* Cd2GeAs4 [Pnma], Cu_{Cd} center, 1-in-8 replacement: r2SCAN meta-GGA lattice constant a 7.196 Å, lattice constant b 7.426 Å, lattice constant c 12.63 Å, average distance from the impurity site to the 4 nearest atoms 2.479 Å, change in average atomic volume -2.806 %
* Zn2Cl3Br [Pmm2], Se substituting for Cl (site 3 of 3), 1 in 12: optB88-vdW total spin magnetic moment of the cell 1.001 μ_B, highest spin moment of any atom 0.508 μ_B
* CuV2F12 [P-1], sheet, 2 layers: DFT-LDA ionization potential 8.23 eV
* potassium tin bromide KSnBr3 [Cmcm], (100) slab, 4.3 Å thick: GGA-PBEsol mean nearest-neighbour distance 2.808 Å, z_max − z_min of the slab's atomic positions 2.763 Å, minimum nearest-neighbour distance 2.666 Å
* CuBiSF2 [Cmcm]: r2SCAN+D3(BJ)+SOC (remark: doubtful: it includes the strain energy of another functional's geometry) E_f -1.37 eV per atom
* tungsten silicide W5Si3 [C2/c], Re_{W} center (6-fold site), 1-in-20 replacement: r2SCAN+SOC (remark: doubtful: it includes the strain energy of another functional's geometry) substitution energy 0.09 eV
* SiSe2 [P-4m2], atomically thin sheet, 1 monolayer: SCAN+rVV10 cleavage energy Ecl 0.23 J/m^2
* HfTa5Mn6 [Cmmm]: GGA-PBEsol mean atomic volume 14.0 Å3/atom
* Ru2Al3 intermetallic [I4/mmm]: BLYP electronic density of states near the Fermi level (within about 0.4 eV) 0.310 states/eV per atom
* Mg2NiCu intermetallic [Fm-3m], (110) slab, 4.3 Å thick: r2SCAN+rVV10 work function φ 3.55 eV
* InGa3As2Sb2 [C2]: GW (G0W0 from r2SCAN) calculated max. energy gap near EF 0.750 eV, calculated HOMO-LUMO gap 0.750 eV
* Zr6C3O2 [C2/m], neutral Zr vacancy (site 2 of 2), 33-atom cell: GGA-PBEsol electronic density of states near the Fermi level (within about 0.4 eV) 0.292 states/eV per atom
* gallium aluminum selenide Ga7AlSe8 [P3m1], neutral Se_{Ga} center (site 6 of 7), 48-atom supercell: r2SCAN+D4 total spin magnetic moment of the cell 1 μ_B, highest spin moment of any atom 0.317 μ_B
* barium thallium arsenide BaTlAs [P3m1], Cd_{Tl} center, 1-in-9 replacement: HSE06 hybrid DFT (remark: doubtful: a hybrid seldom loses a moment, so this one has probably kept a false state from its start) calculated max. energy gap near EF 0.318 eV, calculated HOMO-LUMO gap 0.000 eV, total spin magnetic moment of the cell 0.000 μ_B, highest spin moment of any atom 0.000 μ_B
* lithium chromium bromide LiCrBr4 [P2/m]: r2SCAN+rVV10 average spacing between adjacent layers 6.066 Å
* strontium silver gallium germanide Sr2AgGa4Ge3 [C222], In_{Ga} center (site 2 of 3), 1-in-12 replacement: GGA-PBEsol substitution energy 0.37 eV
* AlB2-type HfB2 [P6/mmm], neutral B interstitial, 24-atom cell: GGA-PBEsol electronic density of states near the Fermi level (within about 0.4 eV) 0.142 states/eV per atom
* TiCoNi2Al4 intermetallic [P4/mmm], neutral Co_{Al} center, 32-atom supercell: HSEsol electronic density of states near the Fermi level (within about 0.4 eV) 0.342 states/eV per atom
* Ge3BiGaTe6 [Cm], neutral Te vacancy (site 5 of 6), 33-atom cell: optB86b-vdW electronic density of states near the Fermi level (within about 0.4 eV) 0.355 states/eV per atom
* TiSbTe [Immm]: GGA-PBEsol electronic density of states near the Fermi level (within about 0.4 eV) 0.293 states/eV per atom
* lanthanum iridium telluride La6IrTe2 [P31m]: HSE06 hybrid DFT electronic density of states near the Fermi level (within about 0.4 eV) 0.812 states/eV per atom
* VPt3 intermetallic [Pm-3m], Cr_{V} center, 1-in-8 replacement: MACE-MPA-0 (machine-learned potential) substitution energy 0.44 eV
* palladium gold telluride Pd8Au2Te [C2/m], (100) slab, 20.6 Å thick: HSE06 hybrid DFT calculated bandgap 0.00 eV
* V3Se2S2 [Cm]: DFT-LDA magnetic moment 0.28 Bohr magnetons per atom
* beta-CsBiS2, neutral V_{Cs} center, 32-atom simulation cell, with respect to the elemental phases: MS0 (remark: doubtful: it includes the strain energy of another functional's geometry) formation enthalpy 3.65 eV
* ScZr5Zn4 intermetallic [P4/mmm]: r2SCAN meta-GGA electronic density of states near the Fermi level (within about 0.4 eV) 0.737 states/eV per atom
* MgPd2Au5 [Pbam], Ag substituting for Pd, 1 in 8: GGA-PBEsol substitution energy 0.34 eV
* BaMg2Ag4Zn intermetallic [R-3m]: GGA-PBEsol frequency of the lowest Γ-point optical mode (negative values denote imaginary frequencies) 38.34 cm-1
* CoRu3Ag6Cu6 intermetallic [Pm]: GGA-PBEsol calculated bandgap 0.00 eV
* niobium sulfide NbS [P3m1], Pd_{Nb} center, 1-in-18 replacement: HSE06 hybrid DFT electronic density of states near the Fermi level (within about 0.4 eV) 0.458 states/eV per atom
* TaW3Mo8 [Immm]: GGA-PBEsol B0 285 GPa
* Ru, Ga_{Ru} center, 1-in-36 replacement: r2SCAN meta-GGA electronic density of states near the Fermi level (within about 0.4 eV) 0.807 states/eV per atom